DFT results

Within r2SCAN+rVV10, amorphous As11Se61Te28 is found to have a formation energy per atom (E_form) of 0.056 eV atom⁻¹.